{"formula": "BiSbSe3", "case": "sheet, +1% biaxial strain in its plane", "xc": "GGA-PBEsol", "IP [eV]": 5.7}
{"formula": "GeBi₂Se₂Te₂", "case": "nanosheet", "xc": "SCAN", "remark": "doubtful", "IP [eV]": 5.9}